Compound	Space group	System	Functional	Remark	Cell volume per atom [Å^3/atom]
CdZn<sub>5</sub>O<sub>6</sub>	Cm	under uniaxial strain of +2% in the [100] direction	PBE	-	13.2
MnTlF5	Pnma	-	PBE+U	-	16.3
NaLaFeTaO6	F-43m	at 6 GPa	PBEsol	doubtful	11.1
TiNb<sub>3</sub>WC<sub>5</sub>	R3m	-	PET-MAD-S 1.6 (machine-learned potential)	-	10.9